According to GGA-PBEsol, Zn3Cd3S4Se2 (P3m1) has an E_form of -0.67 eV atom⁻¹. According to HSE06 hybrid DFT, YSc6N7 (I4/mmm) has an E_form of -2.02 eV atom⁻¹. In the lab, unstrained BN (phase not stated) shows a band gap of 6.0 eV (indirect). At the GGA-PBEsol level, w-boron nitride ([11-20] axis strained uniaxially by +1.2%) shows a theoretical band gap Eg of 5.01 eV. According to r2SCAN meta-GGA, Au2ZnSiSe2S2 (C2) has an electron band mass of 0.25 m₀.